Computed values

Within revTPSS, monoclinic iron cobalt nickel boride Fe2CoNiB4 (space group Pm) is found to have a calculated band gap of 0.00 eV.

Within optB88-vdW, rhombohedral Hg2PH (space group R3m) is found to have a calculated band gap of 0.00 eV.